First-principles data

According to DFT-r2SCAN, Tl3BS3 in P2_1/m, #11 has a Tl a-axis RMS displacement at 298 K of 0.222 Å, a root-mean-square displacement of thallium atoms along b at 298 K of 0.196 Å, a r.m.s. amplitude of thermal vibration of Tl along the c-axis at T = 298 K of 0.201 Å, a B a-axis RMS displacement at 298 K of 0.173 Å, a root-mean-square displacement of boron atoms along b at 298 K of 0.154 Å and a r.m.s. amplitude of thermal vibration of B along the c-axis at T = 298 K of 0.153 Å. At the DFT-r2SCAN level, Y2ZrO5 in Pnma, #62 shows an Y a-axis RMS displacement at 298 K of 0.061 Å, a root-mean-square displacement of yttrium atoms along b at 298 K of 0.060 Å, a r.m.s. amplitude of thermal vibration of Y along the c-axis at T = 298 K of 0.062 Å, a Zr a-axis RMS displacement at 298 K of 0.055 Å, a root-mean-square displacement of zirconium atoms along b at 298 K of 0.049 Å and a r.m.s. amplitude of thermal vibration of Zr along the c-axis at T = 298 K of 0.056 Å. At the r2SCAN+rVV10 level, Cs2IrBr4Cl2 in I4/mmm shows a r.m.s. amplitude of thermal vibration of Cs along the c-axis at T = 298 K of 0.164 Å, an rms displacement of Cs perpendicular to c at 298 K of 0.173 Å, a r.m.s. amplitude of thermal vibration of Ir along the c-axis at T = 298 K of 0.143 Å, an rms displacement of Ir perpendicular to c at 298 K of 0.147 Å, a r.m.s. amplitude of thermal vibration of Br along the c-axis at T = 298 K of 0.174 Å and an rms displacement of Br perpendicular to c at 298 K of 0.158 Å. According to DFT-r2SCAN, SrCaZnN2 in I4mm, #107 has a r.m.s. amplitude of thermal vibration of Sr along the c-axis at T = 298 K of 0.084 Å, an rms displacement of Sr perpendicular to c at 298 K of 0.077 Å, a r.m.s. amplitude of thermal vibration of Ca along the c-axis at T = 298 K of 0.082 Å, an rms displacement of Ca perpendicular to c at 298 K of 0.098 Å, a r.m.s. amplitude of thermal vibration of Zn along the c-axis at T = 298 K of 0.075 Å and an rms displacement of Zn perpendicular to c at 298 K of 0.094 Å. At the DFT-r2SCAN level, Sr2Sc2(B2O5)(BO3)2 in P-1, #2 shows a Sr a-axis RMS displacement at 298 K of 0.084 Å, a root-mean-square displacement of strontium atoms along b at 298 K of 0.092 Å, a r.m.s. amplitude of thermal vibration of Sr along the c-axis at T = 298 K of 0.085 Å, a Sc a-axis RMS displacement at 298 K of 0.069 Å, a root-mean-square displacement of scandium atoms along b at 298 K of 0.068 Å and a r.m.s. amplitude of thermal vibration of Sc along the c-axis at T = 298 K of 0.075 Å. At the DFT-r2SCAN level, perovskite sodium antimonate shows a Na a-axis RMS displacement at 298 K of 0.098 Å, a root-mean-square displacement of sodium atoms along b at 298 K of 0.101 Å, a r.m.s. amplitude of thermal vibration of Na along the c-axis at T = 298 K of 0.093 Å, a Sb a-axis RMS displacement at 298 K of 0.048 Å, a root-mean-square displacement of antimony atoms along b at 298 K of 0.048 Å and a r.m.s. amplitude of thermal vibration of Sb along the c-axis at T = 298 K of 0.049 Å. According to DFT-r2SCAN, Ba7Zr(BO3)6 in R-3, #148 has a r.m.s. amplitude of thermal vibration of O along the c-axis at T = 298 K of 0.105 Å and an rms displacement of O perpendicular to c at 298 K of 0.114 Å. According to DFT-r2SCAN, Ca3FeN3 in P6_3/m, #176 has a r.m.s. amplitude of thermal vibration of Ca along the c-axis at T = 298 K of 0.078 Å, an rms displacement of Ca perpendicular to c at 298 K of 0.086 Å, a r.m.s. amplitude of thermal vibration of Fe along the c-axis at T = 298 K of 0.075 Å, an rms displacement of Fe perpendicular to c at 298 K of 0.067 Å, a r.m.s. amplitude of thermal vibration of N along the c-axis at T = 298 K of 0.085 Å and an rms displacement of N perpendicular to c at 298 K of 0.087 Å. At the DFT-r2SCAN level, La2Cu2O5 in C2/m shows an O a-axis RMS displacement at 298 K of 0.086 Å, a root-mean-square displacement of oxygen atoms along b at 298 K of 0.081 Å and a r.m.s. amplitude of thermal vibration of O along the c-axis at T = 298 K of 0.090 Å. According to r2SCAN+rVV10, Ba2Sr2Bi2O in I4/mmm, #139 has a r.m.s. amplitude of thermal vibration of O along the c-axis at T = 298 K of 0.209 Å and an rms displacement of O perpendicular to c at 298 K of 0.093 Å. According to DFT-r2SCAN, SrMnAsF in P4/nmm, #129 has a r.m.s. amplitude of thermal vibration of F along the c-axis at T = 298 K of 0.105 Å and an rms displacement of F perpendicular to c at 298 K of 0.099 Å. At the DFT-r2SCAN level, NdCrGe3 in P63/mmc shows a r.m.s. amplitude of thermal vibration of Nd along the c-axis at T = 298 K of 0.100 Å, an rms displacement of Nd perpendicular to c at 298 K of 0.091 Å, a r.m.s. amplitude of thermal vibration of Cr along the c-axis at T = 298 K of 0.078 Å, an rms displacement of Cr perpendicular to c at 298 K of 0.082 Å, a r.m.s. amplitude of thermal vibration of Ge along the c-axis at T = 298 K of 0.095 Å and an rms displacement of Ge perpendicular to c at 298 K of 0.078 Å.